Computed values

PBEsol on HSE06 geometries gives a sodium–gold defect pair (Na$_{i}$–Au$_{Si}$) in elemental silicon (charge +1, spin 1/2, about Cs symmetry, nucleus: Au with 4 Si at 2.42 to 2.49 Å and 1 Na at 2.68 Å, part of the defect, 2.42 Å from the atom with the most spin) (remark: transition-metal guests' couplings missed their lab check; the ground state is unsure) an isotropic HFCC of gold-197 of -12.2 MHz and a ¹⁹⁷Au hyperfine anisotropy parameter (A$_∥$ − a$_{iso}$)/2 of 13.3 MHz.
PBEsol on HSE06 geometries gives tin-site gold in rutile tin(IV) oxide (space group #136) (charge 0, spin 1/2, about C2h symmetry, nucleus: Au with 6 O at 2.01 to 2.20 Å, part of the defect and with the most spin) (remark: transition-metal guests' couplings missed their lab check; the orbital term is left out, and may be large) an isotropic HFCC of gold-197 of -50.3 MHz and a ¹⁹⁷Au hyperfine anisotropy parameter (A$_∥$ − a$_{iso}$)/2 of 18.1 MHz.